crystal; symmetry; case; functional; result; measured
LaRu2; P63/mmc; (0001) surface, another cut; DFT (PBE); surface energy σ 1.3 J/m^2; -
YCo3; R-3m; -; r2SCAN meta-GGA; E_form -0.1 eV per atom; -
Si–CH2–Si dimer bearing HO on the left Si atom and CH3 on the right; -; -; Quantum ESPRESSO (PBE, equivalent core); "Si 2p core-level shift of the left atom 1.06 eV; Si 2p CLS (right atom) 0.62 eV"; -
Au in Ag at 510 °C; -; -; our DFT code (LDA); "solute–vacancy binding energy 0.0297 eV; solute–vacancy exchange barrier 0.878 eV; ΔV_rel(solute) 0.486 Å³; log₁₀ solute diffusivity (cm²/s) -15.35"; -
Cu: the Cu(100) surface with 1 Cu and 2 Si added, structure ddce6e; -; -; our DFT code (PBEsol); energy difference ΔE with respect to the starting configuration -0.77 eV; -
KS2Y; R-3m, rhombohedral; -; r2SCAN meta-GGA; E_form -2.2 eV per atom; -
CrO6W; P2_1, monoclinic; -; HSE06 hybrid DFT; theoretical minimum direct band gap 3.24 eV; -
microporous SiO2 (IZA code ATO) at 293 K under a pressure of 4 bar; -; 10% CF4, balance N2, regeneration at 0.02 bar; our DFT code (r2SCAN-D4); uptake difference q_ads − q_des 0.595 mmol/g; -
CaPdH2; P4/mmm; (101) surface, another cut; r2SCAN meta-GGA; surface energy σ 0.7 J/m^2; -
Na2MoO4 (sodium molybdate); Cmcm, orthorhombic; -; r2SCAN meta-GGA; E_form -2.2 eV per atom; Na2MoO4 (Fd-3m): formation enthalpy = -2.1731 eV/atom
Co5Ir3P4; P-42m, tetragonal; -; r2SCAN meta-GGA; E_form -0.4 eV per atom; -
Tl2BaCr2O8; R-3m; -; r2SCAN (on a learned potential's structures, which DFT didn't relax again where its forces were small, with any size correction from that potential's own relaxations); Cu interstitial migration barrier 0.28 eV; -
Mg2Pt; Pnma, orthorhombic; (100) surface; r2SCAN meta-GGA; surface energy σ 1.1 J/m^2; -
Ac2BiBr2; R-3m, rhombohedral; -; vdW-DF3-opt2; volume 38 Å3/atom; -
CH3|Ge2|Br at +1.2% strain with 6×10¹² holes per cm²; -; -; r2SCAN meta-GGA; Stark shift of the band gap -34 meV; -
Au2La3Si2; Immm, orthorhombic; -; r2SCAN meta-GGA; magnetic moment per atom 0.0 μB per atom; -